Simulation summary

formula & space group & method & formation energy per atom [eV per atom] \\
\hline
As$_4$Cu$_3$RhSr$_2$ & P$\bar{4}$m2 & DFT-r2SCAN & -0.62 \\
KMnN$_2$ & Cmce & DFT-r2SCAN & -0.37 \\
Ca$_3$PSb & C2/m & r2SCAN+rVV10 & -1.24 \\
Au$_4$Bi$_3$Sb & Pm$\bar{3}$m & r2SCAN+rVV10 & 0.03 \\
KNi3AlSi3O10(OH)2 & P1 & r2SCAN+U & -2.36 \\
Co$_2$PtY$_5$ & I4/mcm & DFT-r2SCAN & -0.40 \\
LiRhPdSi & F-43m & DFT-r2SCAN & -0.78 \\
GeLi$_5$P$_3$ & P2$_1$/c & DFT-r2SCAN & -0.65 \\
As$_3$PSc$_4$ & Cmmm & DFT-r2SCAN & -1.61 \\
PSc$_4$Se$_3$ & Cmmm & DFT-r2SCAN & -1.85 \\
CaAu4Zn6 & P-6m2 & DFT-r2SCAN & -0.36 \\
Al$_2$CoNiRh$_2$Ti$_2$ & P$\bar{4}$m2 & DFT-r2SCAN & -0.83 \\
Au$_2$Pd$_2$Zn & I4/mmm & DFT-r2SCAN & -0.33 \\
La8Si5Bi & I-4 & DFT-r2SCAN & -0.82 \\
O$_8$SbSrV$_2$ & C2/m & r2SCAN+U & -2.36 \\
AsKNaSe$_3$ & Cmcm & r2SCAN+rVV10 & -0.80 \\